Computed values

Formula & Space group & Case & Method & Remark & Result & expt. \\
\hline
BaSrZrTiO₆ & Pmm2, #25 & - & MACE-MPA-0 (machine-learned potential) & - & bulk elastic modulus 126 GPa & - \\
wurtzite cadmium sulphide & P6₃mc, #186 & - & DFT (PBE) & doubtful & static dielectric constant ε0 10.0 & static permittivity = 8.9 (300 K) \\
arsenic selenide & C2/m, #12 & neutral selenium vacancy (site 1 of 3), supercell size: 30 atoms & TPSS & - & computed widest gap in the density of states around EF 0.654 eV; computed E_gap (HOMO-LUMO) 0.654 eV & undoped As2Se3 (amorphous): optical gap = 1.8 eV (bulk glass) \\
α-quartz germania(0001) surface & P3₂21, #154 & slab thickness = 9.4 Å & DFT (LDA) & - & computed band-gap energy 2.95 eV & bulk GeO2 (hexagonal, quartz type, P3121): band gap = 6.6 eV \\